DFT results

CuSr (#166) / r2SCAN / ρ(300 K) 11 μΩ·cm
Ga2Cu4Zr3 (#189) / HISS / computed VBM–CBM gap 0.0 eV